DFT results

1. hcp Ru, Al–vacancy pair moving on the Ru sublattice, path: the lowest for long-range travel: DFT-r2SCAN (remark: a rival form or path lies close; the same calculation in PBEsol missed its lab check) migration volume (positive if pressure raises the barrier) 1.7 Å³, strain derivative of the migration barrier for biaxial strain in the (001) plane (tensile positive) -86 meV/%, minimum strain derivative of the migration barrier over orientations, uniaxial stress along [100] (tensile strain positive) -66 meV/%, highest change in migration barrier per unit tensile strain over all orientations, uniaxial stress along [100] 26 meV/%